[one-shot HSE06 on r2SCAN+rVV10 orbitals and geometries] T-phase (P42/nmc) ZrO2 (101) film with 6 layers of metal ions and vacuum on both sides, indices referred to a 3.6 × 3.6 × 5.2 Å cell, clean surfaces, 2 Nd substituting for Zr and 1 O vacancy per 45 Å² surface cell, dopants in the second cation layer from the surface (remark: not checked against measurements; the k-mesh can miss a band edge; 4f levels left out): ionisation energy (face near the dopants) = 6.69 eV, ionisation energy (far face) = 7.90 eV, electron affinity (face near the dopants) = 1.60 eV, electron affinity (far face) = 2.80 eV, theoretical band gap (counting any surface states) = 5.10 eV